ScFe2BC (space group Cmcm, No. 63) was studied in DFT (r2SCAN), where its modulus of rigidity equals 106 GPa and its Young's modulus equals 267 GPa.
beta-PrZnPO (space group R-3m) was studied in DFT (r2SCAN), where its modulus of rigidity equals 56 GPa and its Young's modulus equals 141 GPa.
Within DFT (r2SCAN), Ti4VGa3 (space group I4/mmm) is found to have a modulus of rigidity of 57 GPa and a Young's modulus of 150 GPa.
Al2SnO5 (space group Cmcm, No. 63) was studied in DFT (r2SCAN), where its modulus of rigidity equals 86 GPa and its Young's modulus equals 224 GPa.